Simulation summary

GePoS (P2₁/m, monoclinic) | r2SCAN+rVV10 (remark: doubtful: it includes the strain energy of another functional's geometry) | ΔH_f: -0.02 eV/atom